DFT results

We ran DFT-r2SCAN on tetragonal Mo2PrTlO8 (P4/nnc, #126) and found that its mean vibrational wavenumber of the Tl sublattice is 37 1/cm, its mean vibrational wavenumber of the Pr sublattice is 137 1/cm, its mean vibrational wavenumber of the Mo sublattice is 290 1/cm and its mean vibrational wavenumber of the O sublattice is 423 1/cm.

When hexagonal Rh3LaB2 (P6/mmm, #191) is calculated with DFT-r2SCAN, the mean vibrational wavenumber of the La sublattice is 103 1/cm, the mean vibrational wavenumber of the Rh sublattice is 155 1/cm and the mean vibrational wavenumber of the B sublattice is 421 1/cm.

When orthorhombic CdHg2SeS2 (Cmc21, #36) is calculated with r2SCAN+rVV10, the mean vibrational wavenumber of the Hg sublattice is 56 1/cm, the mean vibrational wavenumber of the Cd sublattice is 98 1/cm, the mean vibrational wavenumber of the Se sublattice is 147 1/cm and the mean vibrational wavenumber of the S sublattice is 241 1/cm.

We ran r2SCAN+rVV10 on orthorhombic iodine oxytrifluoride (P212121, #19) and found that its mean vibrational wavenumber of the I sublattice is 207 1/cm, its mean vibrational wavenumber of the O sublattice is 434 1/cm and its mean vibrational wavenumber of the F sublattice is 279 1/cm.

We ran DFT-r2SCAN on hexagonal Ir3Zr5 (P63/mcm, #193) and found that its mean vibrational wavenumber of the Zr sublattice is 151 1/cm and its mean vibrational wavenumber of the Ir sublattice is 96 1/cm.

When monoclinic NbP4O12 (C2/c, #15) is calculated with DFT-r2SCAN, the mean vibrational wavenumber of the Nb sublattice is 242 1/cm, the mean vibrational wavenumber of the P sublattice is 637 1/cm and the mean vibrational wavenumber of the O sublattice is 527 1/cm.

When BaMnSe2 (P21/c) is calculated with r2SCAN+rVV10, the mean vibrational wavenumber of the Ba sublattice is 87 1/cm, the mean vibrational wavenumber of the Mn sublattice is 160 1/cm and the mean vibrational wavenumber of the Se sublattice is 126 1/cm.

We ran DFT-r2SCAN on monoclinic RuLaCa2O6 (Pc, #7) and found that its mean vibrational wavenumber of the Ca sublattice is 226 1/cm, its mean vibrational wavenumber of the La sublattice is 124 1/cm, its mean vibrational wavenumber of the Ru sublattice is 263 1/cm and its mean vibrational wavenumber of the O sublattice is 393 1/cm.

We ran DFT-r2SCAN on monoclinic Bi2Mn2Ca (P21/m, #11) and found that its mean vibrational wavenumber of the Ca sublattice is 145 1/cm, its mean vibrational wavenumber of the Mn sublattice is 132 1/cm and its mean vibrational wavenumber of the Bi sublattice is 74 1/cm.

When hexagonal Ga2FeZr6 (P-62m, #189) is calculated with DFT-r2SCAN, the mean vibrational wavenumber of the Zr sublattice is 137 1/cm, the mean vibrational wavenumber of the Fe sublattice is 165 1/cm and the mean vibrational wavenumber of the Ga sublattice is 148 1/cm.

We ran DFT-r2SCAN on orthorhombic AlMnCa2Se5 (Cmc21, #36) and found that its mean vibrational wavenumber of the Ca sublattice is 151 1/cm, its mean vibrational wavenumber of the Mn sublattice is 160 1/cm, its mean vibrational wavenumber of the Al sublattice is 307 1/cm and its mean vibrational wavenumber of the Se sublattice is 127 1/cm.

We ran r2SCAN+rVV10 on trigonal In2Mg2SeS4 (P-3m1, #164) and found that its mean vibrational wavenumber of the Mg sublattice is 217 1/cm, its mean vibrational wavenumber of the In sublattice is 126 1/cm, its mean vibrational wavenumber of the Se sublattice is 129 1/cm and its mean vibrational wavenumber of the S sublattice is 243 1/cm.

We ran DFT-r2SCAN on KEuPdO3 (C2/m) and found that its mean vibrational wavenumber of the K sublattice is 138 1/cm, its mean vibrational wavenumber of the Eu sublattice is 126 1/cm, its mean vibrational wavenumber of the Pd sublattice is 196 1/cm and its mean vibrational wavenumber of the O sublattice is 362 1/cm.

When orthorhombic SnAg2TeSe2 (Cmc21, #36) is calculated with r2SCAN+rVV10, the mean vibrational wavenumber of the Ag sublattice is 73 1/cm, the mean vibrational wavenumber of the Sn sublattice is 131 1/cm, the mean vibrational wavenumber of the Te sublattice is 104 1/cm and the mean vibrational wavenumber of the Se sublattice is 142 1/cm.

We ran DFT-r2SCAN on Tm2OS2 (P21/c) and found that its mean vibrational wavenumber of the Tm sublattice is 120 1/cm, its mean vibrational wavenumber of the O sublattice is 435 1/cm and its mean vibrational wavenumber of the S sublattice is 243 1/cm.

We ran DFT-r2SCAN on Ba2CuO2Se (P4/mmm) and found that its mean vibrational wavenumber of the Ba sublattice is 102 1/cm, its mean vibrational wavenumber of the Cu sublattice is 189 1/cm, its mean vibrational wavenumber of the O sublattice is 313 1/cm and its mean vibrational wavenumber of the Se sublattice is 111 1/cm.

When K4BeAs2 (R-3m) is calculated with r2SCAN+rVV10, the mean vibrational wavenumber of the K sublattice is 102 1/cm, the mean vibrational wavenumber of the Be sublattice is 455 1/cm and the mean vibrational wavenumber of the As sublattice is 113 1/cm.

When orthorhombic CuErBaS3 (Cmcm, #63) is calculated with DFT-r2SCAN, the mean vibrational wavenumber of the Ba sublattice is 85 1/cm, the mean vibrational wavenumber of the Er sublattice is 107 1/cm, the mean vibrational wavenumber of the Cu sublattice is 117 1/cm and the mean vibrational wavenumber of the S sublattice is 236 1/cm.

We ran r2SCAN+U on hexagonal copper(I) chromite (P63/mmc, #194) and found that its mean vibrational wavenumber of the Cu sublattice is 165 1/cm, its mean vibrational wavenumber of the Cr sublattice is 319 1/cm and its mean vibrational wavenumber of the O sublattice is 513 1/cm.

When Gd3AuO6 (P-1) is calculated with DFT-r2SCAN, the mean vibrational wavenumber of the Gd sublattice is 135 1/cm, the mean vibrational wavenumber of the Au sublattice is 154 1/cm and the mean vibrational wavenumber of the O sublattice is 410 1/cm.

When orthorhombic GaRhY (Pnma, #62) is calculated with DFT-r2SCAN, the mean vibrational wavenumber of the Y sublattice is 133 1/cm, the mean vibrational wavenumber of the Rh sublattice is 118 1/cm and the mean vibrational wavenumber of the Ga sublattice is 151 1/cm.

We ran DFT-r2SCAN on HfZrO4 (P-1) and found that its mean vibrational wavenumber of the Hf sublattice is 165 1/cm, its mean vibrational wavenumber of the Zr sublattice is 238 1/cm and its mean vibrational wavenumber of the O sublattice is 457 1/cm.

When orthorhombic Ba2CO3F2 (Pbcn, #60) is calculated with DFT-r2SCAN, the mean vibrational wavenumber of the Ba sublattice is 106 1/cm, the mean vibrational wavenumber of the C sublattice is 989 1/cm, the mean vibrational wavenumber of the O sublattice is 468 1/cm and the mean vibrational wavenumber of the F sublattice is 223 1/cm.

When orthorhombic La5Ge2C2 (Pbam, #55) is calculated with DFT-r2SCAN, the mean vibrational wavenumber of the La sublattice is 98 1/cm, the mean vibrational wavenumber of the Ge sublattice is 125 1/cm and the mean vibrational wavenumber of the C sublattice is 500 1/cm.

We ran DFT-r2SCAN on cubic GaRuFeNb (F-43m, #216) and found that its mean vibrational wavenumber of the Nb sublattice is 199 1/cm, its mean vibrational wavenumber of the Fe sublattice is 217 1/cm, its mean vibrational wavenumber of the Ru sublattice is 196 1/cm and its mean vibrational wavenumber of the Ga sublattice is 188 1/cm.

When Mg8Mn3O11 (R-3m) is calculated with r2SCAN+U, the mean vibrational wavenumber of the Mg sublattice is 340 1/cm, the mean vibrational wavenumber of the Mn sublattice is 199 1/cm and the mean vibrational wavenumber of the O sublattice is 421 1/cm.

When tetragonal In5CoDy (P4/mmm, #123) is calculated with DFT-r2SCAN, the mean vibrational wavenumber of the Dy sublattice is 104 1/cm, the mean vibrational wavenumber of the Co sublattice is 169 1/cm and the mean vibrational wavenumber of the In sublattice is 109 1/cm.

When Sm2MnTiO6 (P21/c) is calculated with r2SCAN+U, the mean vibrational wavenumber of the Sm sublattice is 132 1/cm, the mean vibrational wavenumber of the Mn sublattice is 208 1/cm, the mean vibrational wavenumber of the Ti sublattice is 317 1/cm and the mean vibrational wavenumber of the O sublattice is 402 1/cm.

When BaLaTe4 (C2/m) is calculated with r2SCAN+rVV10, the mean vibrational wavenumber of the Ba sublattice is 81 1/cm, the mean vibrational wavenumber of the La sublattice is 101 1/cm and the mean vibrational wavenumber of the Te sublattice is 86 1/cm.

When monoclinic RuInO4 (P21/c, #14) is calculated with DFT-r2SCAN, the mean vibrational wavenumber of the In sublattice is 166 1/cm, the mean vibrational wavenumber of the Ru sublattice is 254 1/cm and the mean vibrational wavenumber of the O sublattice is 442 1/cm.

When MgCuSn (F-43m) is calculated with DFT-r2SCAN, the mean vibrational wavenumber of the Mg sublattice is 212 1/cm, the mean vibrational wavenumber of the Cu sublattice is 150 1/cm and the mean vibrational wavenumber of the Sn sublattice is 113 1/cm.

We ran r2SCAN+U on monoclinic VNbO4 (P2/c, #13) and found that its mean vibrational wavenumber of the Nb sublattice is 242 1/cm, its mean vibrational wavenumber of the V sublattice is 281 1/cm and its mean vibrational wavenumber of the O sublattice is 445 1/cm.